Simulation summary

[r2SCAN+SOC] As3BiKRb3Sr4 (I4mm): ΔE_mix vs. I4mm KRb3Sr4Bi4 and I4mm KRb3Sr4As4 = 9.810 meV/atom